According to PBE+D3(BJ), HfSnS2Se2 (space group P3m1) (+3% biaxial strain in the (0001) plane) has an energy relative to the unstrained cell of 17.88 meV/atom and a mean in-plane stress, positive in tension of 3.856 GPa.

At the PBEsol level, NASICON-type RbSn2P3O12 (ε_[0001] = -0.8%, uniaxial) shows an energy relative to the unstrained cell of 0.395 meV/atom and a uniaxial stress, positive in tension of -0.985 GPa.

At the MACE-MPA-0 (machine-learned potential) level, Mo2Ru3Ag3 (space group Amm2) (+1.8% shear strain between [001] and [010]) shows an energy relative to the unstrained cell of 0.542 meV/atom and a shear stress of 0.634 GPa.

According to SevenNet-l3i5 (machine-learned potential), Fe3CoB4 (space group Pm) (-1.2% uniaxial strain along [010]) has an energy relative to the unstrained cell of 0.646 meV/atom and a uniaxial stress, positive in tension of -2.123 GPa.

At the r2SCAN level, karrooite (MgTi2O5) (space group Cmcm) (-1% biaxial strain in the (100) plane) shows an energy relative to the unstrained cell of 2.170 meV/atom and a mean in-plane stress, positive in tension of -2.788 GPa.

At the MACE-MPA-0+D3(BJ) (machine-learned potential) level, La2Cl3I3 (space group Amm2, No. 38) (ε_[100] = -1.5%, uniaxial) shows an energy relative to the unstrained cell of 1.144 meV/atom and a uniaxial stress, positive in tension of -0.795 GPa.

At the PBEsol level, Al4PSb3 (space group Pmm2, No. 25) ((001) plane strained biaxially by +2%) shows an energy relative to the unstrained cell of 5.595 meV/atom and a mean in-plane stress, positive in tension of 1.655 GPa.

At the rev-vdW-DF2 level, LiSbO2 (space group P4mm) (+1.6% uniaxial strain along [110]) shows an energy relative to the unstrained cell of 2.144 meV/atom and a uniaxial stress, positive in tension of 2.862 GPa.

According to PET-OMat-S (machine-learned potential), baddeleyite-type titanium dioxide ((001) plane strained biaxially by -1.6%) has an energy relative to the unstrained cell of 6.158 meV/atom and a mean in-plane stress, positive in tension of -6.418 GPa.

At the Tersoff (force field) level, Si4C (space group Cm, No. 8) ((0001) plane strained biaxially by -0.5%) shows an energy relative to the unstrained cell of 0.589 meV/atom and a mean in-plane stress, positive in tension of -1.209 GPa.

At the Tersoff (force field) level, WZ gallium arsenide (+3.6% [0001] uniaxial strain, lateral dimensions fixed) shows an energy relative to the unstrained cell of 10.98 meV/atom and a uniaxial stress, positive in tension of 4.223 GPa.

At the PBE level, In2SbBi (space group P21/m) (+2.4% biaxial strain in the (001) plane, other dimensions held) (remark: doubtful) shows an energy relative to the unstrained cell of 7.715 meV/atom.

According to MACE-MPA-0 (machine-learned potential), Mn3AlC (space group Pm-3m) (-2.4% uniaxial strain along [110], other dimensions held) has an energy relative to the unstrained cell of 6.005 meV/atom and a uniaxial stress, positive in tension of -7.166 GPa.

According to EAM (force field), CoCu2Al (space group Immm, No. 71) ((001) plane strained biaxially by +1.5%) has an energy relative to the unstrained cell of 3.610 meV/atom and a mean in-plane stress, positive in tension of 2.910 GPa.

According to MACE-MPA-0 (machine-learned potential), Ge2Si3 (space group R3m, No. 160) ((0001) plane strained biaxially by +1.2%) has an energy relative to the unstrained cell of 3.416 meV/atom and a mean in-plane stress, positive in tension of 2.071 GPa.

At the PBE level, cadmium telluride (CdTe) (space group P6_422, No. 181) (ε_[0001] = -1%, uniaxial) shows an energy relative to the unstrained cell of 0.367 meV/atom and a uniaxial stress, positive in tension of -0.329 GPa.

According to SCAN, B1 yttrium nitride ((001) plane strained biaxially by -1.6%) has an energy relative to the unstrained cell of 8.314 meV/atom and a mean in-plane stress, positive in tension of -6.808 GPa.

According to rigid-ion Morse (force field), GeSi3O8 (space group Immm, No. 71) ([010]–[001] shear strain: +3%) has an energy relative to the unstrained cell of 3.698 meV/atom and a shear stress of 4.577 GPa.

According to SevenNet-l3i5 (machine-learned potential), NaLaHf2O6 (space group I-42m) (+2% uniaxial strain along [001]) has an energy relative to the unstrained cell of 4.570 meV/atom and a uniaxial stress, positive in tension of 5.249 GPa.

At the MACE-MPA-0 (machine-learned potential) level, TaWCo6 (space group P-6m2, No. 187) (+2% (10-10) biaxial strain, out-of-plane dimension fixed) shows an energy relative to the unstrained cell of 16.01 meV/atom and a mean in-plane stress, positive in tension of 10.21 GPa.

At the PBEsol level, CdSnSb2 (space group I-42d) (+1.5% biaxial strain in the (001) plane) shows an energy relative to the unstrained cell of 2.236 meV/atom and a mean in-plane stress, positive in tension of 0.795 GPa.

At the SevenNet-0 (machine-learned potential) level, normal spinel magnesium gallate ((001) plane strained biaxially by -2%) shows an energy relative to the unstrained cell of 4.735 meV/atom and a mean in-plane stress, positive in tension of -3.624 GPa.

At the EAM (force field) level, Ta2TiCo9 (space group P-3m1, No. 164) (+2.4% [0001] uniaxial strain, lateral dimensions fixed) shows an energy relative to the unstrained cell of 7.077 meV/atom and a uniaxial stress, positive in tension of 7.426 GPa.

At the PET-OMat-S (machine-learned potential) level, Ni2In3 (space group P-3m1, No. 164) ((0001) plane strained biaxially by +1%) shows an energy relative to the unstrained cell of 1.986 meV/atom and a mean in-plane stress, positive in tension of 1.712 GPa.